Simulation summary

compound	space group	system	functional	result
PdFe2	Fd-3m, cubic	-	r2SCAN meta-GGA	volume 13.0 Å³/atom
ZnCu4Ni7	P63, hexagonal	-	r2SCAN meta-GGA	formation energy 0.00 eV/atom
Mn12P23N	P1, triclinic	-	r2SCAN meta-GGA	formation energy -0.36 eV/atom
CsZr6C4Sb3	R-3m	-	r2SCAN meta-GGA	shear modulus 39 GPa; Young's modulus 95 GPa
Na2Sc5B8O2	R-3m	-	a learned potential, on a structure that the potential relaxed and DFT didn't	volume by a learned potential, on a structure that it relaxed and DFT didn't 11.41 Å³ per atom; formation energy by a learned potential, on a structure that it relaxed and DFT didn't -1.311 eV per atom; energy above rivals by a learned potential, on a structure that it relaxed and DFT didn't 69 meV per atom
ZrCl2	P63/mmc, hexagonal	start: r²SCAN	GW (G0W0@r2SCAN)	calculated band gap 1.46 eV
Hf8KB18	P6/mmm, hexagonal	-	r2SCAN meta-GGA	bulk modulus 211 GPa
WGa2N4	I-4, tetragonal	-	r2SCAN+rVV10	magnetic moment 0.00 μB/atom
cubic Hf3N4(100)	-	-	r2SCAN meta-GGA	adsorption energy of whole CH4 in r2SCAN -0.34 eV
Pt4Si3As	P21	-	DFT (PBEsol)	volume 15.6 Å³/atom
Zr5Hf4	P63/mmc, hexagonal	-	DFT (PBEsol)	magnetic moment 0.00 μB/atom
AlCuTe2	P21/c, monoclinic	carriers: holes	HSE06 with spin-orbit coupling where it matters, at 300 K	density-of-states mass of the holes in HSE06 0.59 mₑ
Ba3Si6O12N2	R-3	(0001) surface	r2SCAN meta-GGA	surface energy 0.82 J/m2
V6SrO15	P1, triclinic	-	r2SCAN+U	bulk modulus 93 GPa
NbO2	Pna21, orthorhombic	-	r2SCAN meta-GGA	magnetic moment 0.00 μB/atom
Bi5La3O12	I-43m, cubic	-	r2SCAN meta-GGA	volume 18.3 Å³/atom